With DFT-LDA, we obtain for CoGeN<sub>2</sub> (P6<sub>3</sub>/mmc, hexagonal) (remark: without LO-TO splitting) an ω<sub>max</sub>(Γ) of 717 1/cm.